Calculated properties

DFT (r2SCAN) predicts that tetragonal C2 Ti1 V1 (space group P4/mmm) has a D(E) averaged from about 0.4 eV below to about 0.4 eV above E_F of 0.398 states/eV per atom.

DFT (LDA) gives H_{i}⁰ in rhombohedral B1 Ga1 N1 Sb1 (space group R3m) (28-atom cell) a D(E) averaged from about 0.4 eV below to about 0.4 eV above E_F of 0.124 states/eV per atom.

DFT (LDA) predicts that Sn7Si (space group I-42m) has a D(E) averaged from about 0.4 eV below to about 0.4 eV above E_F of 0.421 states/eV per atom.

DFT-PBE predicts that monoclinic C1 Si7 (space group Cm) has a D(E) averaged from about 0.4 eV below to about 0.4 eV above E_F of 0.106 states/eV per atom.

r²SCAN+SOC gives H_{i}⁰ in monoclinic ordered W0.75Mo0.25Si2 (space group C2/m) (36-atom cell) a D(E) averaged from about 0.4 eV below to about 0.4 eV above E_F of 0.111 states/eV per atom.

DFT-PBEsol gives tetragonal ordered Sn0.25Ge0.75 (space group I-42d) a D(E) averaged from about 0.4 eV below to about 0.4 eV above E_F of 0.434 states/eV per atom.

revPBE gives B2 LaHg (remark: doubtful) a D(E) averaged from about 0.4 eV below to about 0.4 eV above E_F of 1.103 states/eV per atom.

DFT-PBEsol gives Au_{Fe} in iron aluminate spinel (1 in 4) (remark: doubtful) a D(E) averaged from about 0.4 eV below to about 0.4 eV above E_F of 0.290 states/eV per atom and a spin polarisation in the vicinity of the Fermi level of -32.04 %.